Calculated properties

## Ca₃MgTi₄O₁₂ (Pm)
rigid-ion Morse (force field) results
remark: doubtful: the cell and its end members may not have kept one structure
CaTiO₃–MgTiO₃ mixing energy (Pnma endmembers as reference): 17.56 meV/atom

## YAu₂Ga₂ (I4/mmm)
PBEsol results
formation energy from the elements: -0.63 eV per atom

## Ag₃Cu (P4/nmm)
PBEsol results
bulk elastic modulus: 128 GPa

## NbW₄S₁₀ (Cm), isolated sheet, 2 ML
r2SCAN+D3(BJ) results
cleaving energy: 0.51 J/m2

## SnZnSeTe (P6₃mc), isolated sheet, 2 ML
r2SCAN+rVV10 results
calculated electronic band gap: 0.58 eV

## Au₄Ag₃Al(110) surface (P4/mmm), film thickness 4.2 Å
r2SCAN results
γ_surf: 1.00 J/m2

## Sc3NbO (R-3m), Bi substituting for Nb, 1 in 7
r2SCAN results
unit cell dimension a: 6.284 Å
lattice constant c: 7.708 Å
average of the 12 shortest interatomic distances from the doping site: 3.224 Å
change in average atomic volume: 1.378 %

## Fe₂AlB₂ (Cmmm), zinc substitutional on aluminum, with 10% zinc
HSE06 results
density of states within about 0.4 eV of the Fermi energy: 0.184 states/eV per atom
spin polarisation of the electronic states near the Fermi level: -11.81 %
net spin magnetisation per cell: 31.21 Bohr magnetons
maximum site-projected spin moment: 1.824 Bohr magnetons

## Ag2GeSSe2 (Cmc21), In substituting for Ge, 1 in 6
PBEsol results
substitution energy: -0.27 eV

## Ba₅Ge₂Bi (Fmmm), aluminum substitutional on germanium, site fraction 1/8
r2SCAN+SOC results
density of states within about 0.4 eV of the Fermi energy: 0.510 states/eV per atom

## Zn₂CdInGa₂ (P4mm)
PBEsol results
mean atomic volume: 18.7 Å3/atom

## CaRuFeSi2 (I-4m2), neutral Si vacancy, 25-atom cell
r2SCAN results
spin polarisation of the electronic states near the Fermi level: -22.08 %
net spin magnetisation per cell: 8.625 Bohr magnetons
maximum site-projected spin moment: 2.655 Bohr magnetons